DFT results

Compound	Space group	System	Functional	Result
cubic Hf1 Li1 Ni4	#216	-	DFT-HSE06	density of states N(E) averaged over approximately EF ± 0.2 eV 0.433 states/eV per atom; GH 76.77 GPa; VRH Young's modulus 198.8 GPa; second-order elastic constant C11 242.9 GPa; second-order elastic constant C12 120.3 GPa; second-order elastic constant C44 89.24 GPa
trigonal Ni2 Sn3	#164	-	SCAN	density of states N(E) averaged over approximately EF ± 0.2 eV 0.513 states/eV per atom
Sc2CrCo3	R-3m	-	DFT-PBEsol	density of states N(E) averaged over approximately EF ± 0.2 eV 0.817 states/eV per atom; GH 73.85 GPa; VRH Young's modulus 194.4 GPa; second-order elastic constant C11 301.9 GPa; second-order elastic constant C12 100.0 GPa; second-order elastic constant C13 117.9 GPa
A15 Cr3Pt	-	-	DFT-HSE06	density of states N(E) averaged over approximately EF ± 0.2 eV 1.079 states/eV per atom
AgAl2S4	P-42m	+1.5% biaxial strain in the (001) plane	N12	density of states N(E) averaged over approximately EF ± 0.2 eV 0.687 states/eV per atom; strain energy per atom 2.328 meV per atom; mean biaxial stress (tension positive) 1.208 GPa
tetragonal Co2 N1	#136	-	v2-sregTM	density of states N(E) averaged over approximately EF ± 0.2 eV 0.868 states/eV per atom
hexagonal Co1 Hf3 S1 Se1 Ti3	#174	-	DFT-PBEsol	density of states N(E) averaged over approximately EF ± 0.2 eV 0.611 states/eV per atom; GH 84.95 GPa; VRH Young's modulus 215.7 GPa; second-order elastic constant C11 253.5 GPa; second-order elastic constant C12 94.73 GPa; second-order elastic constant C13 114.7 GPa
hexagonal Co1 Ni1 Pt2	#187	lattice parameters set to CoNiCu2 values	DFT-r2SCAN	density of states N(E) averaged over approximately EF ± 0.2 eV 0.911 states/eV per atom; spin polarization ratio near the Fermi energy -68.29 %; maximum atom-resolved spin moment 1.913 μB
hexagonal N1 Sn1 Ti2	#194	(0001) plane strained biaxially by -2%	DFT-r2SCAN	density of states N(E) averaged over approximately EF ± 0.2 eV 0.633 states/eV per atom; strain energy per atom 1.517 meV per atom; mean biaxial stress (tension positive) -1.950 GPa
trigonal Cd1 Cu2 Sb2 Sr1	#164	-	DFT-HSE06	density of states N(E) averaged over approximately EF ± 0.2 eV 0.072 states/eV per atom; second-order elastic constant C11 121.7 GPa; second-order elastic constant C12 50.90 GPa; second-order elastic constant C13 28.47 GPa; second-order elastic constant C33 75.69 GPa; second-order elastic constant C44 -3.72 GPa
HfMnCoPt	Pmmm	-	DFT-r2SCAN	density of states N(E) averaged over approximately EF ± 0.2 eV 0.420 states/eV per atom; average Fermi velocity 4.321 10⁵ m/s; spin polarization ratio near the Fermi energy -71.39 %; maximum atom-resolved spin moment 3.612 μB
tetragonal ordered Ag2Te0.5Se2.5	#87	-	DFT-HSE06	density of states N(E) averaged over approximately EF ± 0.2 eV 0.425 states/eV per atom